DFT results

Ba2Zn3GaSn4 [P-4m2] by DFT-r2SCAN (remark: metallic, and in good metals electrons carry most of the heat) → bulk modulus divided by modulus of rigidity 2.02, longitudinal speed of sound 3.56 km/s, transverse speed of sound 1.94 km/s, vm 2.17 km/s, Debye temperature 218 K, minimal lattice thermal conductivity (k_min) 0.47 W m⁻¹ K⁻¹
radium yttrium fluoride (RaY2F8) [C2/m] by DFT-r2SCAN → energy above hull (E_hull) 0.0 meV atom⁻¹, cohesive energy Ec 5.93 eV/atom, volumetric mass density 5.81 g/cm3, heat of formation with spin-orbit effects included -4.409 eV/atom
C26H18Cl6FeN10S2 [P-1] by r²SCAN+rVV10 → average net Bader charge per Fe atom 1.36 e, average net Bader charge per C atom 0.24 e, average net Bader charge per N atom -0.88 e, average net Bader charge per H atom 0.11 e, average net Bader charge per S atom 0.16 e, average net Bader charge per Cl atom -0.18 e
PrPt5 intermetallic [P6/mmm] by DFT-r2SCAN → mean Pr Bader volume 19.0 Å³, mean Pt Bader volume 18.4 Å³